Calculations on MgSr₃Ba₄Ge₄ (Pm, no. 6) with PBEsol yield an average volume per atom of 33 Å³ per atom.